clean monoclinic HfO2 (-111) surface, reaction GaMe3 → GaMe2* + Me* (dissociative adsorption), 1.31 nm² surface cell | r²SCAN+rVV10 | product bond length r(Ga–O) for the newly formed bond 1.91 angstrom | product bond length r(C–Hf) for the newly formed bond 2.24 angstrom